DFT results

ordered Mg0.125Cd0.75Hg0.125Te [Pm] by DFT-r2SCAN → a-axis lattice constant 8.019 Å, cell length b 4.634 Å, unit-cell parameter c 15.35 Å
Nb2Hf3C3N2 [I4/mmm] by DFT-r2SCAN → a-axis lattice constant 3.200 Å, unit-cell parameter c 22.80 Å, density ρ 11.17 g/cc, mean nearest-neighbour distance 2.228 Å, minimum interatomic distance 2.183 Å
Fe6PtPdNi2 [P4mm], Cr substituting for Fe (site 3 of 6), 16.7% Cr by DFT-PBEsol → a-axis lattice constant 2.631 Å, unit-cell parameter c 17.22 Å, mean distance between the dopant and its 12 nearest neighbours 2.577 Å, relative change in mean atomic volume -0.517 %
Mn4ZrCaSi4 [P4/mmm], lead-for-silicon substitution (Pb_Si) (site 2 of 2), 1 of 16 replaced by DFT-PBEsol → a-axis lattice constant 3.794 Å, unit-cell parameter c 10.45 Å, mean distance between the dopant and its 5 nearest neighbours 2.590 Å, relative change in mean atomic volume 2.271 %
AgPt2Mg4 [R-3m] by DFT-r2SCAN → a-axis lattice constant 4.510 Å, unit-cell parameter c 21.45 Å, density ρ 7.848 g/cc, mean nearest-neighbour distance 2.685 Å, minimum interatomic distance 2.663 Å
Ru3MoTi4 [P4/mmm] by DFT-r2SCAN → a-axis lattice constant 3.077 Å, unit-cell parameter c 12.45 Å
InPt4Ce [F-43m] by DFT-r2SCAN → a-axis lattice constant 7.621 Å, density ρ 15.53 g/cc, mean nearest-neighbour distance 2.841 Å, mean interatomic distance between cerium and its 16 nearest neighbouring atoms 3.196 Å
CuRhZrMg [F-43m], scandium-for-zirconium substitution (Sc_Zr), 1 of 8 replaced by DFT-r2SCAN → a-axis lattice constant 6.379 Å, mean distance between the dopant and its 8 nearest neighbours 2.778 Å, relative change in mean atomic volume -0.202 %